Computed values

wurtzite-phase ZnO, (0001) film, equibiaxial strain +1%, lowest known unconstrained path from this search for polarization switching in 48 f.u. / HSE06 on r2SCAN+rVV10 geometries (remark: not checked against measurements) / switching barrier: 56.9 meV per formula unit
wurtzite AlN doped with 16.7% Sc on the cation sites, with the dopants aligned in continuous columns along the c axis, free of stress, Al₄₀Sc₈N₄₈ per cell, easiest unconstrained route found for 180° polarization switching in 48 formula units / HSE06 on r2SCAN+rVV10 geometries (remark: not checked against measurements) / switching barrier: 78.7 meV per formula unit
Y/Nb co-substituted Pca2₁ ZrO₂ (Y on 6.25% of cation sites, Nb on 6.25% of cation sites), film orientation (001), biaxial strain 0%, one Zr₂₈Y₂Nb₂O₆₄ SQS, switching path: uniform, polar ↔ spacer layer swap / HSE06 on r2SCAN+rVV10 geometries (remark: not checked against measurements) / switching barrier: 29.7 meV per formula unit
vacancy-compensated 12.5 cation% Y-doped ZrO₂ in the polar Pca21 structure (3.12% of O sites vacant, layer-by-layer dopant filling of adjoining cation planes stacked along a), Zr₂₈Y₄O₆₂ cell at zero stress, coherent polarization reversal along the Pbcm pathway, O ions moving across the cation planes / HSE06 on r2SCAN+rVV10 geometries (remark: not checked against measurements; the polar phase is strongly distorted; includes an atom's hop to another site) / switching barrier: 171.5 meV per formula unit
Hf₀.₅Zr₀.₅O₂:Mg (Pca2₁, 3.12% cation-site substitution, 1.56% of O sites vacant for charge balance), film orientation (111), biaxial strain 0%, one Zr₁₆Hf₁₅MgO₆₃ SQS, switching path: uniform, polar ↔ spacer layer swap / DFT-LDA (remark: not checked against measurements) / switching barrier: 54.4 meV per formula unit / energy of the reversed state relative to the start, with the dopants left in place: 20.7 meV per formula unit / spontaneous polarization (half the charge switched along c): 52.8 μC/cm²
Al-substituted wurtzite Ga₀.₇₅Sc₀.₂₅N (33.3% cation-site substitution), zero pressure, single Ga₂₀Al₁₆Sc₁₂N₄₈ SQS realization, uniform (no nucleation or domain walls) switching through the layered hexagonal structure / r²SCAN (remark: not checked against measurements) / switching barrier: 220.4 meV per formula unit / energy of the reversed state relative to the start, with the dopants left in place: 2.4 meV per formula unit
wurtzite AlN doped with 8.33% Y on the cation sites, with the dopants aligned in continuous columns along the c axis, zero stress, Al₄₄Y₄N₄₈ supercell, homogeneous polarization switching via the layered hexagonal phase / GGA-PBEsol (remark: not checked against measurements) / switching barrier: 240.0 meV per formula unit / energy of the reversed state relative to the start, with the dopants left in place: 0.0 meV per formula unit
polar orthorhombic (Pca21) ZrO2 with Sc on 12.5% of the cation sites and Ta on 12.5% of the cation sites, stress-free, one quasi-random Zr24Sc4Ta4O64 cell, lowest unconstrained path found for polarization reversal in 32 formula units / HSE06 on r2SCAN+rVV10 geometries (remark: not checked against measurements; the saddle is unconfirmed) / switching barrier: 45.4 meV per formula unit
polar orthorhombic (Pca21) Hf0.5Zr0.5O2 with Y on 6.25% of the cation sites, compensating vacancies on 1.56% of the O sites and uncompensated vacancies on 1.56% of the O sites, stress-free, one quasi-random Hf15Zr15Y2O62 cell, lowest unconstrained path found for polarization reversal in 32 formula units / r2SCAN+rVV10 (remark: not checked against measurements; its saddle is one of uniform reversal; a path that begins at a vacancy wasn't tried) / switching barrier: 32.5 meV per formula unit
wurtzite AlN with Y on 16.7% of the cation sites, (0001) film at +2% biaxial strain, one quasi-random Al40Y8N48 cell, uniform polarization reversal through the layered hexagonal structure / DFT-LDA (remark: not checked against measurements) / switching barrier: 238.9 meV per formula unit / energy of the reversed state relative to the start, with the dopants left in place: 2.9 meV per formula unit
wz-GaN:Zn,Ti with 4.17% Zn and 4.17% Ti as percentages of all cation sites, zero pressure, single Ga₄₄Zn₂Ti₂N₄₈ SQS realization, uniform (no nucleation or domain walls) switching through the layered hexagonal structure / DFT-LDA (remark: not checked against measurements) / switching barrier: 430.1 meV per formula unit / energy of the reversed state relative to the start, with the dopants left in place: 0.7 meV per formula unit / spontaneous polarization (half the charge switched along c): 135.7 μC/cm²
La-substituted wurtzite AlN (16.7% cation-site substitution), ε = -2% (biaxial), (0001) film, Al₄₀La₈N₄₈ SQS supercell, collective wurtzite-to-wurtzite inversion via the layered-hexagonal geometry / GGA-PBEsol (remark: not checked against measurements) / switching barrier: 460.5 meV per formula unit / energy of the reversed state relative to the start, with the dopants left in place: 10.3 meV per formula unit / spontaneous polarization (half the charge switched along c): 130.6 μC/cm²
wurtzite AlN with Sc on 16.7% of the cation sites, stress-free, one quasi-random Al40Sc8N48 cell, lowest unconstrained path found for polarization reversal in 48 formula units / r²SCAN (remark: not checked against measurements) / switching barrier: 74.0 meV per formula unit
Lu-substituted wurtzite GaN (8.33% cation-site substitution), (0001) film under +3% biaxial strain, one quasirandom Ga₄₄Lu₄N₄₈ supercell, lowest of the unconstrained polarization-reversal paths found, 48 f.u. reversed / r²SCAN (remark: not checked against measurements) / switching barrier: 87.6 meV per formula unit
In-substituted wurtzite AlN (8.33% cation-site substitution), (0001) film under -3% biaxial strain, one quasirandom Al₄₄In₄N₄₈ supercell, lowest of the unconstrained polarization-reversal paths found, 48 f.u. reversed / DFT-LDA (remark: not checked against measurements) / switching barrier: 107.6 meV per formula unit
Hf₀.₅Zr₀.₅O₂:Ni (Pca2₁, 6.25% cation-site substitution, 3.12% of O sites vacant for charge balance), 0 GPa, one Hf₁₅Zr₁₅Ni₂O₆₂ quasirandom supercell, spatially uniform +P to −P switching, tetragonal pathway / r2SCAN+rVV10 (remark: not checked against measurements; the tetragonal structure is distorted) / switching barrier: 47.3 meV per formula unit / energy of the reversed state relative to the start, with the dopants left in place: 10.9 meV per formula unit / spontaneous polarization (half the charge switched along c): 45.2 μC/cm²